Computed values

Al8C2S7O (#8) by DFT-PBEsol → highest zone-center phonon frequency of the computed cell 746.6 cm^-1
Ba2SrPbTeS3 (#6) by DFT-r2SCAN → highest zone-center phonon frequency of the computed cell 216.0 cm^-1, mixing enthalpy with respect to P2/m Ba2SrPbTe4 and P2/m Ba2SrPbS4 26.77 meV/atom
Cs6B2S5O (Pm) by DFT-PBEsol → highest zone-center phonon frequency of the computed cell 1286 cm^-1, mixing enthalpy with respect to P63/m Cs3BO3 and P63/m Cs3BS3 0.962 meV/atom, mh* (harmonic average over directions) 2.855 m_0
Hf3TiRh4As4 (P-43m) by DFT-HSE06 → highest zone-center phonon frequency of the computed cell 261.9 cm^-1, mixing enthalpy with respect to F-43m TiRhAs and F-43m HfRhAs 6.962 meV/atom
Cu2ZnIn2Se3S2 (#8) by DFT-r2SCAN → highest zone-center phonon frequency of the computed cell 333.1 cm^-1, mixing enthalpy with respect to Cm Cu2ZnIn2S5 and Cm Cu2ZnIn2Se5 1.659 meV/atom
Sr2MnZnO2Se2 (#8), constrained to the Sr2MnZnO2S2 lattice by DFT-r2SCAN → highest zone-center phonon frequency of the computed cell 643.6 cm^-1, largest single-site spin moment (m_max) 3.828 μB
HfSeS (P3m1) by rVV10 → highest zone-center phonon frequency of the computed cell 290.2 cm^-1
BeHF (I212121) by DFT-HSE06 → highest zone-center phonon frequency of the computed cell 2104 cm^-1, mixing enthalpy with respect to I-42d BeH2 and I-42d BeF2 53.86 meV/atom